First-principles data

TPSS run on anatase-type SnO2 (I41/amd) finished: total energy with respect to the rutile-type structure = 62.58 meV atom⁻¹